{"compound": "triclinic AgBSe2", "space_group": "P1, triclinic", "system": "Br-for-Se substitution (Br_Se) (site 2 of 4), 1 out of 16", "method": "r²SCAN", "remark": "doubtful: it includes the strain energy of another functional's geometry", "ΔE_sub [eV]": 1.30}
{"compound": "Rh5Pt2", "space_group": "I4/mmm", "system": "(001) surface, 13.4 Å film", "method": "r²SCAN", "avg. NN distance rNN [Å]": 2.680, "slab thickness d between the centres of the outermost atoms [Å]": 11.31, "min. internuclear distance [Å]": 2.663}
{"compound": "HfTi3Ni4Si4", "space_group": "P-43m", "method": "GGA-PBEsol", "CBM effective mass [m₀]": 0.77}
{"compound": "monoclinic SrWO4", "space_group": "C2/c, monoclinic", "method": "BLYP", "calculated widest DOS gap near the Fermi level EF [eV]": 4.442, "calculated electronic gap between occupied and empty levels [eV]": 4.442}